With r2SCAN, we obtain for diffusion of the pair of substitutional Cl and a vacancy on Ni sites along the Σ3 (111)[1-10] symmetric tilt grain boundary in CsCl-type NiAl (remark: not checked against measurements) a segregation energy relative to the same defect in bulk NiAl (negative = favourable) of -2.40 eV.